According to PBEsol, with HSE06's band energies, β-indium monoselenide has a hole weighted mobility μ_w of 62 cm2/V·s and an ab-plane hole mobility μ_h for tetragonal, trigonal or hexagonal symmetry of 37 cm2/V·s.